Computed values

Formula	Symmetry	Case	Theory	Remark	Result
SiO₂ on (110)-oriented Si	-	Si atom (bonded to 2 O at 1.60 to 1.61 Å, 1 Cl at 2.03 Å and 1 Si at 2.32 Å; bonded to the added Cl; 1.3 Å into the amorphous SiO2 from the interface) at a Si dangling bond (backed by two O and one Si) with added Cl (charge 0; 1.8 Å into the amorphous SiO2 from the interface) in a stack	HSE06 ΔSCF	atoms' shifts narrowly missed their lab check; one small model of the interface; the frozen core made Si's shifts 12% too large in test molecules	ΔBE (Si 2p, same atom, with defect minus without) 0.64 eV
clean Si(111)-(2×2) adatom–rest-atom surface	-	Cl atom (bonded to Si of the surface) of reacted BCl3 (split into BCl2 (on Si) and Cl (on Si)), surface coverage 0.65 nm⁻²	r2SCAN on r2SCAN+rVV10 geometries	the real surface's full reconstruction is left out; other products may be lower	Bader effective charge of chlorine in the ground state -0.75 e; Bader charge on core-ionised Cl, counting the hole's positive charge -0.03 e; ΔN_Bader of the adsorbate (core-hole state minus ground state, overestimates charge transfer) 0.27
pristine Pt(111)	-	Si atom (in C6H14NSi; bonded to N, and to 3 Pt of the surface) of reacted SiH3(NiPr2) (split into C6H14NSi (on Pt) and 3 × H (on Pt)), surface coverage 0.94 nm⁻²	r2SCAN on r2SCAN+rVV10 geometries	other products may be lower	Bader effective charge of silicon in the ground state 2.28 e; Bader charge on core-ionised Si, counting the hole's positive charge 1.22 e; ΔN_Bader of the adsorbate (core-hole state minus ground state, overestimates charge transfer) 1.88
gaseous SbH2(OiPr)	-	name: dihydrido(isopropoxo)antimony	G0W0@ωB97X-D3(BJ)//ωB97X-D3(BJ)	not checked against measurements	ionization energy of occupied level 14, counted from the highest, degenerate levels grouped 22.4 eV; ionization energy of occupied level 15, counted from the highest, degenerate levels grouped 24.4 eV; ionization energy of occupied level 16, counted from the highest, degenerate levels grouped 30.2 eV
the reaction 2 Ni(iPr-dad)2(g) + 3/2 [Al(N(CH3)2)3]2(g) → Ni2Al3(s) + 9 CH3NCH2(g) + 8 CH3CCH(g) + 8 HCN(g) + 33/2 H2(g)	-	iPr-dad: 1,4-diisopropyl-1,4-diazabutadiene	ωB97M-V with measured sublimation enthalpies and rev-vdW-DF2's formation energy of the solid	this method missed its lab check	reaction enthalpy at 298 K 39.78 eV
GaN(10-10), with one NH2 on each top Ga and one H on each top N	-	etch step *Ga + *NH2 + HF(g) + HF(g) → *Ga-F + HF(g) + NH3(g) (HF turning NH2 into NH3, with a second HF as the proton's relay), 0.99 nm² cell	r2SCAN+rVV10	the saddle covers only a later part of the step; the saddle covers only part of the step	change in surface-normal dipole per cell at the TS vs. the pre-reaction surface (outward positive) -0.16 e Å
gaseous AsCl2(NEtMe)	-	name: dichloro(ethylmethylamino)arsine	G0W0@ωB97X-D3(BJ)//ωB97X-D3(BJ)	-	ionization energy of occupied level 7, counted from the highest, degenerate levels grouped 12.9 eV; ionization energy of occupied level 8, counted from the highest, degenerate levels grouped 13.1 eV; ionization energy of occupied level 9, counted from the highest, degenerate levels grouped 13.6 eV; ionization energy of occupied level 10, counted from the highest, degenerate levels grouped 13.8 eV; ionization energy of occupied level 11, counted from the highest, degenerate levels grouped 14.4 eV; ionization energy of occupied level 12, counted from the highest, degenerate levels grouped 14.8 eV
reaction IrF* → Ir* + F* on Al/Ir-terminated IrAl(110) precovered with 15.6 Al per nm²	-	surface cell area 1.02 nm²	harmonic transition-state theory on optB88-vdW//rev-vdW-DF2	the same calculation in rev-vdW-DF2 missed its lab check on clean surfaces' barriers; no saddle, as the path falls straight to the products	log10 of the forward rate coefficient in s⁻¹ at 200 °C 10.3; log10 of the forward rate coefficient in s⁻¹ at 300 °C 10.6; log10 of the forward rate coefficient in s⁻¹ at 400 °C 10.9
F at the Σ11 (113)[11̄0] symmetric tilt grain boundary of fcc Al	-	0.93 nm² per solute atom	PBEsol	the same calculation in r2SCAN missed its lab check	segregation energy from its most stable form, off the lattice sites beside an empty Al site, in bulk Al (negative if bound) (most stable site) -0.43 eV
TiSi (titanium monosilicide)	Pnma, orthorhombic	interstitial silver (Agᵢ) diffusion, b < c < a	PBEsol on r2SCAN geometries	not checked against measurements	activation energy for migration in the [010] direction 1.74 eV; migration barrier in all three dimensions 2.12 eV; formation energy of the highest transition state for Ag migration, referenced to bulk Ag 6.73 eV; true interstitial energy above the ground-state configuration on a host lattice site 0.18 eV; interstitial migration energy E_m along a path that never takes a substitutional site 1.56 eV
regular Al-O bond near the interface of Al₂SiO₅ on GaN(0001)	-	1.4 Å into the amorphous Al2SiO5 from interface 1, the Ga face, (0001), of GaN against Al2SiO5, total charge 0, reaction: Al-O + H2 → Al-H + H-O	r²SCAN	one path at one site in one model; the bonds that change differ from those named; only H's modes are counted; not checked against measurements	ZPE correction to the forward barrier (H) -0.069 eV; forward-barrier shift from zero-point motion with deuterium -0.049 eV; ZPVE correction to the reverse reaction barrier with H -0.154 eV; zero-point contribution to the barrier of the back reaction with deuterium -0.109 eV; zero-point vibrational energy (ZPVE) correction to the energy of reaction, with H 0.086 eV; reaction ZPE change, products minus reactants, with D 0.061 eV
monoclinic ZrO2	P21/c	Hf on Zr's site next to Ti on Zr's site, charge -1, spin 1/2, about C1 symmetry, nucleus: Ti with 7 O at 2.03 to 2.34 Å, part of the defect and with the most spin	HSE06	not checked against measurements	quadrupole coupling constant eQV_zz/h for titanium-47 63.1 MHz; asymmetry parameter η 0.75